{"compound": "tetragonal V5MoNi2", "space_group": "P-4m2", "method": "PET-OMat-S (machine-learned potential)", "formation enthalpy [eV per atom]": -0.14}
{"compound": "orthorhombic ordered Ta0.5Nb0.5Cr2C2N", "space_group": "Imm2", "method": "MACE-MPA-0 (machine-learned potential)", "formation enthalpy [eV per atom]": -0.22}
{"compound": "orthorhombic Sb2S2Se", "space_group": "Pnnm", "method": "PET-OMat-S (machine-learned potential)", "formation enthalpy [eV per atom]": -0.20}
{"compound": "orthorhombic NiPd3Co4", "space_group": "C222", "method": "PET-OMat-S (machine-learned potential)", "formation enthalpy [eV per atom]": 0.07}
{"compound": "hexagonal ordered Ag2PdGa0.5Al0.5", "space_group": "P-6m2", "method": "r²SCAN", "formation enthalpy [eV per atom]": -0.20}
{"compound": "trigonal CaTlO6Cl", "space_group": "P312", "method": "r2SCAN+D3(BJ)-ATM", "formation enthalpy [eV per atom]": -0.53}
{"compound": "tetragonal LaIrIn5", "space_group": "P4/mmm", "method": "SevenNet-l3i5 (machine-learned potential)", "formation enthalpy [eV per atom]": -0.43}
{"compound": "tetragonal Zn2InAl2", "space_group": "I4/mmm", "method": "r²SCAN", "formation enthalpy [eV per atom]": 0.07}
{"compound": "hexagonal TaS", "space_group": "P63/mmc", "method": "mBEEF", "formation enthalpy [eV per atom]": -0.59}
{"compound": "Mn4S3Se", "space_group": "Cm", "method": "r2SCAN+rVV10", "remark": "not the ground state", "formation enthalpy [eV per atom]": -1.03}
{"compound": "tetragonal YCu3Ge", "space_group": "P4mm", "method": "AM05", "formation enthalpy [eV per atom]": -0.33}
{"compound": "chalcopyrite CdGeAs2", "space_group": "I-42d", "method": "r²SCAN", "formation enthalpy [eV per atom]": -0.16, "expt.": "formation enthalpy = -64.8 kJ/mol"}
{"compound": "monoclinic SnZnS2", "space_group": "C2", "method": "PBEsol+SOC", "remark": "doubtful: it includes the strain energy of another functional's geometry", "formation enthalpy [eV per atom]": -0.53}
{"compound": "rhombohedral Mg2Cu3S4Te", "space_group": "R3m", "method": "r²SCAN", "formation enthalpy [eV per atom]": -0.60}
{"compound": "orthorhombic TiNb5", "space_group": "Cmmm", "method": "HSE06", "formation enthalpy [eV per atom]": 0.03}
{"compound": "tetragonal K4OI2", "space_group": "I4/mmm", "method": "r²SCAN", "formation enthalpy [eV per atom]": -1.59}
{"compound": "PbZnSe2", "space_group": "I-42d", "method": "WC", "remark": "doubtful: it includes the strain energy of another functional's geometry", "formation enthalpy [eV per atom]": -0.44}
{"compound": "Ca2ZnO3", "space_group": "Immm", "method": "MACE-MPA-0 (machine-learned potential)", "formation enthalpy [eV per atom]": -2.50}
{"compound": "orthorhombic Li2AgPSe2S2", "space_group": "Fmm2", "method": "r2SCAN+D4", "formation enthalpy [eV per atom]": -0.75}
{"compound": "tetragonal CsNaMgSe2", "space_group": "I-4m2", "method": "HSE06", "formation enthalpy [eV per atom]": -1.30}
{"compound": "orthorhombic B2NAs", "space_group": "Pmn21", "method": "HSE06", "remark": "doubtful: it includes the strain energy of another functional's geometry", "formation enthalpy [eV per atom]": 0.00}
{"compound": "monoclinic KSbO2", "space_group": "C2/c", "method": "r2SCAN+D3(BJ)-ATM", "remark": "doubtful: it includes the strain energy of another functional's geometry", "formation enthalpy [eV per atom]": -1.69}
{"compound": "tetragonal BaMg2Au2", "space_group": "I4/mmm", "method": "rSCAN", "remark": "doubtful: it includes the strain energy of another functional's geometry", "formation enthalpy [eV per atom]": -0.65}
{"compound": "orthorhombic Ti3Mn", "space_group": "Immm", "method": "GGA-PBEsol", "formation enthalpy [eV per atom]": -0.17}